DFT results

With WC, we obtain for the (001) facet of ScCu2Si (scandium copper silicide) in #63 (6.3 Å thick) (remark: doubtful: it includes the strain energy of another functional's geometry) a surface energy σ of 2.1 J/m2. With r2SCAN+D3(BJ), we obtain for a (100)-oriented Al6P5Sb surface in #5 (5.9 Å thick) a surface energy σ of 1.2 J/m2. Calculations on the (001) surface of Pb3SeTe2 in Immm (6.7 Å film) with SevenNet-0 (machine-learned potential) yield a surface energy σ of 0.3 J/m2. Calculations on a (110)-oriented intermetallic Ni4CuAl3 surface in #123 (4.1 Å thick) with LDA (remark: doubtful: it includes the strain energy of another functional's geometry) yield a surface energy σ of 2.1 J/m2. Calculations on a (001)-oriented intermetallic MnPt6Ni5 surface in #10 (19.4 Å thick) with HISS (remark: doubtful: it includes the strain energy of another functional's geometry) yield a surface energy σ of 1.4 J/m2. With HSE06, we obtain for the (101) facet of Ti4CoGe3 (titanium cobalt germanide) in #140 (11.0 Å thick) (remark: doubtful: it includes the strain energy of another functional's geometry) a surface energy σ of 1.9 J/m2. Calculations on the (010) facet of lanthanum diarsenide (LaAs2) in #14 (13.7 Å thick) with r2SCAN+SOC (remark: doubtful: it includes the strain energy of another functional's geometry) yield a surface energy σ of 0.8 J/m2. Calculations on a (11-20)-oriented ordered Mg0.4Cd0.6S0.6Te0.4 surface in #160 (6.4 Å thick) with PBEsol yield a surface energy σ of 0.4 J/m2. Calculations on a (100)-oriented distorted perovskite calcium hafnium sulfide surface (7.0 Å thick) with r2SCAN+SOC (remark: doubtful: it includes the strain energy of another functional's geometry) yield a surface energy σ of 0.7 J/m2. With MS1, we obtain for a (100)-oriented ordered In0.4Ga0.4Al0.2N surface in #5 (14.8 Å thick) (remark: doubtful: it includes the strain energy of another functional's geometry) a surface energy σ of 2.7 J/m2. With PBEsol, we obtain for a (11-20)-oriented intermetallic Co4Cu3 surface in #166 (4.9 Å thick) a surface energy σ of 2.5 J/m2. With HSE12s, we obtain for a (10-10)-oriented intermetallic WRu5 surface in #189 (4.1 Å thick) (remark: doubtful: it includes the strain energy of another functional's geometry) a surface energy σ of 3.3 J/m2. With PBEsol, we obtain for a (110)-oriented intermetallic V3Al surface in #123 (10.8 Å thick) a surface energy σ of 2.5 J/m2. Calculations on a (101)-oriented intermetallic Nb5Ir4Pd surface in #123 (5.6 Å thick) with r2SCAN yield a surface energy σ of 2.8 J/m2. With r2SCAN, we obtain for a (010)-oriented ordered In0.75Ga0.25P0.75Sb0.25 surface in #38 (20.9 Å thick) a surface energy σ of 0.7 J/m2. With r2SCAN, we obtain for a (100)-oriented intermetallic YZnSn2 surface in #129 (4.3 Å thick) a surface energy σ of 0.9 J/m2.